[r2SCAN+rVV10] bare Ru(0001), reaction Ru(EtCp)2 → C14H17Ru* + H* (by C-H scission; Ru(EtCp)2 = bis(ethylcyclopentadienyl)ruthenium) at a full inhibitor layer of 1-hexene (bound by BuCHCH2 → C6H11* + ½ H2; 4.4 per nm²), 1.57 nm² cell: partial charge of the reacting C atom at the transition state from Bader analysis = -0.18 e, partial charge of the reacting H atom at the transition state from Bader analysis = -0.04 e
[r2SCAN+rVV10] bare W(110), reaction ZrCp(NMe2)3 → C11H22N3Zr* + H* (by C-H scission; ZrCp(NMe2)3 = (cyclopentadienyl)tris(dimethylamido)zirconium) at a full inhibitor layer of aniline (bound by aniline → C6H6N* + ½ H2; 2.7 per nm²), less one molecule per cell,, 1.48 nm² cell: partial charge of the reacting C atom at the transition state from Bader analysis = -0.56 e, partial charge of the reacting H atom at the transition state from Bader analysis = -0.19 e